Calculated properties

MgHf3Mn2 (#123) | DFT-r2SCAN | interband part of Im ε(ω) at a photon energy of 3 eV: 23 | interband part of Im ε(ω) at a photon energy of 5 eV: 8.4
HfGeTe3 (Pnma) | r2SCAN+rVV10 | shear modulus of elasticity: 14.4 GPa | E-modulus: 35.5 GPa | Poisson ratio (ν): 0.23 | density ρ: 6.65 g cm⁻³ | incompressibility K: 20.5 GPa | universal anisotropic index: 1.4
NbSi (#19) | DFT-r2SCAN | d_NN(Si–Si): 2.45 angstrom | Nb–Si nearest-neighbor distance: 2.55 angstrom
Mo2CrGe (#131) | DFT-r2SCAN | mean-field ordering temperature: 1890 K | Weiss temperature θ_W: -1630 K | magnon bandwidth: 519 meV | maximum magnon velocity v_max: 190 km/s
CuMnCrO4 (#74) | r2SCAN+U | elastic tensor component C44: 85.1 GPa | elastic tensor component C55: 83.4 GPa | elastic tensor component C66: 46.7 GPa
TiCu4Zn8 (#139) | DFT-r2SCAN | d_NN(Cu–Cu): 2.44 angstrom | Cu–Zn nearest-neighbor distance: 2.47 angstrom | Ti–Zn nearest-neighbor distance: 2.89 angstrom
EuZn2Sn2 (#129) | DFT-r2SCAN | resistivity × MFP, worst axis: 255 ×10⁻¹⁶ Ω m²
CaRu4P3 (P4/mmm) | DFT-r2SCAN | spectral reflectance R(λ) at 450 nm: 48 % | spectral reflectance R(λ) at 550 nm: 39 % | spectral reflectance R(λ) at 633 nm: 41 % | spectral reflectance R(λ) at 650 nm: 43 %
SrTh(CN2)3 (#146) | DFT-HSE06 | calculated minimum direct band gap: 4.98 eV | calculated E_g (with SOC): 4.75 eV | calculated minimum vertical band gap in the presence of SOC: 4.98 eV
Sc3InSe (#11) | DFT-r2SCAN | elastic tensor component C44: 45.4 GPa | elastic tensor component C55: 44.6 GPa | elastic tensor component C66: 49.4 GPa | elastic tensor component C15: -1.1 GPa | elastic tensor component C25: -4.2 GPa | elastic tensor component C35: -3.6 GPa
Ra2PoF8 (#44) | r2SCAN shifted to the HSE06 gap | long-wavelength index of refraction: 1.69 | electronic contribution to the dielectric constant: 2.84 | index of refraction at 589 nm: 1.70 | optical birefringence (λ → ∞): 0.052 | double refraction for 589 nm light: 0.055 | Abbe number: 55
Li2BaSiS4 (#121) | DFT-r2SCAN | in-plane electron effective mass m*_ab: 0.49 mₑ | m_e* along c: 0.40 mₑ
Sc3Mn4Ge4 (#71) | DFT-r2SCAN | Ge 4p electron count per atom (filled states): 3.5 | band center ε_4p − E_F of occupied Ge states: -3.14 eV
YbCoC2 (#38) | DFT-r2SCAN | net spin moment: 0.2 Bohr magnetons per atom
ZrPdSi (#62) | DFT-r2SCAN | spectral reflectance R(λ) at 450 nm: 48 % | spectral reflectance R(λ) at 550 nm: 49 % | spectral reflectance R(λ) at 633 nm: 56 % | spectral reflectance R(λ) at 650 nm: 57 %
Ni3InAs (#57) | DFT-r2SCAN | L*: 75 | CIELAB a* (+ red, − green): 3 | CIE b*: 6 | C*: 7